Task: estimate the mBEEF result for Co2Pt2Cu5 in Imm2 (remark: doubtful: it includes the strain energy of another functional's geometry).
Answer: enthalpy of formation -0.06 eV atom⁻¹